DFT results

When a free-standing (-111) film of 6 cation layers cut from monoclinic (P21/c) Hf0.5Zr0.5O2 (Hf and Zr in alternate planes, with 2 H2O taken up on each face, doped with 1 Si for Hf per 44 Å² cell, dopants in the outermost cation layer at the face with the higher vacuum level before doping) is calculated with r²SCAN+rVV10 (remark: not checked against measurements; includes a lasting rearrangement of the host), the average ECN of Si is 4.8, the mean silicon bond length ⟨d⟩ is 1.723 Å, the mean QTAIM charge of Si is 3.23 e and the mean change of the bond vectors well away from the dopants is 0.01 Å.
When a (100)-oriented freestanding β-Ga₂O₃ (C2/m) film 6 cation layers thick (indexed on a 12.2 × 3.0 × 5.8 Å cell, 2×1 cell, bare, doped with 1 Si for Ga and 1 N for O per 35 Å² cell, dopants in the second cation layer) is calculated with r²SCAN+rVV10 (remark: not checked against measurements), the average ECN of Si is 4.0, the mean silicon bond length ⟨d⟩ is 1.685 Å, the mean QTAIM charge of Si is 3.18 e, the mean cation coordination number of N is 4, the mean nitrogen bond length ⟨d⟩ is 1.940 Å and the mean QTAIM charge of N is -1.89 e.